Calculated properties

Formula & System & Functional & Remark & kt² [%] \\
\hline
wurtzite AlN co-doped with Ca (8.33% of cation sites) and Si (8.33% of cation sites) & (0001) film at -2% biaxial strain, one quasi-random Al40Ca4Si4N48 cell & DFT-r2SCAN & the same calculation in r2SCAN+rVV10 missed its lab check & 3.5 \\
wurtzite GaN with Zn on 25% of the cation sites and W on 8.33% of the cation sites & stress-free, one quasi-random Ga32Zn12W4N48 cell & DFT-HSE06 & not checked against measurements & 1.1 \\
La-doped wurtzite AlN with La on 8.33% of cation sites & (0001) film at 0% biaxial strain, one quasi-random Al44La4N48 cell & DFT-PBEsol & the same calculation in r2SCAN+rVV10 missed its lab check & 7.2 \\
wurtzite GaN with Be on 8.33% of the cation sites and Sn on 8.33% of the cation sites & stress-free, one quasi-random Ga40Be4Sn4N48 cell & DFT-PBEsol & not checked against measurements & 1.6 \\
wurtzite GaN with Li on 4.17% of the cation sites and Ti on 8.33% of the cation sites & stress-free, one quasi-random Ga42Ti4Li2N48 cell & DFT-r2SCAN & not checked against measurements & 1.6 \\
wurtzite-type GaN substituted with beryllium on 6.25% of the cation sites and compensating nitrogen vacancies on 2.08% of the nitrogen sites & stress-free, one quasi-random Ga45Be3N47 cell & DFT (LDA) & not checked against measurements & 1.8 \\
wurtzite GaN with Zn on 8.33% of the cation sites and Si on 8.33% of the cation sites & (0001) film at +2% biaxial strain, one quasi-random Ga40Zn4Si4N48 cell & DFT-r2SCAN & not checked against measurements & 2.4 \\
wurtzite AlN with La on 33.3% of the cation sites & stress-free, one quasi-random Al32La16N48 cell & DFT-PBEsol & the same calculation in r2SCAN+rVV10 missed its lab check & 4.3 \\
Be-doped wurtzite ZnO with Be on 8.33% of cation sites & stress-free, one quasi-random Zn44Be4O48 cell & DFT-PBEsol & not checked against measurements & 6.4 \\
Gd-doped wurtzite AlN with Gd on 33.3% of cation sites & (0001) film at -3% biaxial strain, one quasi-random Al32Gd16N48 cell & DFT-PBEsol & the same calculation in r2SCAN+rVV10 missed its lab check & 3.6 \\
wurtzite AlN co-doped with B (16.7% of cation sites) and Y (16.7% of cation sites) & stress-free, one quasi-random Al32B8Y8N48 cell & DFT (LDA) & the same calculation in r2SCAN+rVV10 missed its lab check & 10.7 \\
wurtzite Al0.83Sc0.17N with Y on 12.5% of the cation sites & stress-free, one quasi-random Al34Sc8Y6N48 cell & DFT (LDA) & the same calculation in r2SCAN+rVV10 missed its lab check & 20.0 \\
wurtzite Al0.67Sc0.33N with Zn on 2.08% of the cation sites and Ti on 2.08% of the cation sites & stress-free, one quasi-random Al30Sc16TiZnN48 cell & DFT-PBEsol & the same calculation in r2SCAN+rVV10 missed its lab check & 26.0 \\
wurtzite AlN co-doped with Zn (8.33% of cation sites) and Zr (8.33% of cation sites) & (0001) film at -2% biaxial strain, one quasi-random Al40Zn4Zr4N48 cell & DFT (LDA) & the same calculation in r2SCAN+rVV10 missed its lab check & 6.0 \\
wurtzite Al0.75Sc0.25N co-doped with Zn (2.08% of cation sites) and Zr (2.08% of cation sites) & stress-free, one quasi-random Al34Sc12ZrZnN48 cell & DFT (LDA) & the same calculation in r2SCAN+rVV10 missed its lab check & 19.1 \\
Ga-doped wurtzite Al0.83Sc0.17N with Ga on 8.33% of cation sites & stress-free, one quasi-random Al36Sc8Ga4N48 cell & DFT-r2SCAN & the same calculation in r2SCAN+rVV10 missed its lab check & 10.2 \\
Yb-doped wurtzite AlN with Yb on 33.3% of cation sites & stress-free, one quasi-random Al32Yb16N48 cell & DFT-PBEsol & the same calculation in r2SCAN+rVV10 missed its lab check & 17.5 \\
wurtzite AlN co-doped with Mg (8.33% of cation sites) and Zr (8.33% of cation sites) & stress-free, one quasi-random Al40Mg4Zr4N48 cell & r2SCAN+rVV10 & this method missed its lab check & 10.9 \\
La-doped wurtzite Al0.67Sc0.33N with La on 2.08% of cation sites & stress-free, one quasi-random Al31Sc16LaN48 cell & r2SCAN+rVV10 & this method missed its lab check & 20.3 \\
wurtzite AlN with Sc on 41.7% of the cation sites & (0001) film at +3% biaxial strain, one quasi-random Al28Sc20N48 cell & DFT-PBEsol & the same calculation in r2SCAN+rVV10 missed its lab check; functionals disagree widely & 79.8 \\
wurtzite AlN co-doped with Zn (16.7% of cation sites) and Zr (16.7% of cation sites) & (0001) film at -1% biaxial strain, one quasi-random Al32Zn8Zr8N48 cell & DFT-r2SCAN & the same calculation in r2SCAN+rVV10 missed its lab check & 8.2 \\
Er-doped wurtzite AlN with Er on 4.17% of cation sites & stress-free, one quasi-random Al46Er2N48 cell & DFT-PBEsol & the same calculation in r2SCAN+rVV10 missed its lab check & 8.4 \\
wurtzite Al0.67Sc0.33N with 2.08% of the anions replaced by As & stress-free, one quasi-random Al32Sc16N47As cell & DFT-r2SCAN & the same calculation in r2SCAN+rVV10 missed its lab check & 17.0 \\
Sc-doped wurtzite AlN with Sc on 8.33% of cation sites & stress-free, one quasi-random Al44Sc4N48 cell & DFT-HSE06 & the same calculation in r2SCAN+rVV10 missed its lab check & 9.8 \\
wurtzite-type AlN doped with calcium on 4.17% of the cation sites and oxygen on 4.17% of the anion sites & stress-free, one quasi-random Al46Ca2N46O2 cell & r2SCAN+rVV10 & this method missed its lab check & 8.0 \\
wurtzite Al0.67Sc0.33N with Ga on 8.33% of the cation sites & (0001) film at +2% biaxial strain, one quasi-random Al28Sc16Ga4N48 cell & DFT (LDA) & the same calculation in r2SCAN+rVV10 missed its lab check & 38.7 \\
Er-doped wurtzite AlN with Er on 8.33% of cation sites & stress-free, one quasi-random Al44Er4N48 cell & DFT-PBEsol & the same calculation in r2SCAN+rVV10 missed its lab check & 9.9 \\
Lu-doped wurtzite GaN with Lu on 16.7% of cation sites & (0001) film at -2% biaxial strain, one quasi-random Ga40Lu8N48 cell & DFT-r2SCAN & not checked against measurements & 1.6 \\
wurtzite GaN co-doped with Mg (8.33% of cation sites) and Zr (8.33% of cation sites) & (0001) film at +2% biaxial strain, one quasi-random Ga40Mg4Zr4N48 cell & DFT (LDA) & not checked against measurements & 7.4 \\
Al-doped wurtzite Ga0.75Sc0.25N with Al on 16.7% of cation sites & stress-free, one quasi-random Ga28Sc12Al8N48 cell & DFT (LDA) & not checked against measurements & 9.5 \\
wurtzite AlN co-doped with Zn (4.17% of cation sites) and Ta (2.08% of cation sites) & stress-free, one quasi-random Al45Zn2TaN48 cell & DFT-HSE06 & the same calculation in r2SCAN+rVV10 missed its lab check & 7.5 \\
Gd-doped wurtzite GaN with Gd on 33.3% of cation sites & (0001) film at 0% biaxial strain, one quasi-random Ga32Gd16N48 cell & DFT-PBEsol & not checked against measurements & 8.2 \\